DFT results

Calculations on In2Te5 [I4/m] (+1.5% uniaxial strain along [001]) with PBEsol yield a theoretical direct band gap of 0.813 eV.